Simulation summary

| compound | symmetry | system | method | remark | substitution energy E_sub [eV] |
|---|---|---|---|---|---|
| BiSb3S6 | P2_1/m | Hg_Sb (site 1 of 3), substituted fraction x = 1/12 | r2SCAN | - | 1.04 |
| CoPtNi2Al2 | P4mm | Zn substituting for Co, 1 in 4 | HSE06 | doubtful: it includes the strain energy of another functional's geometry | 0.08 |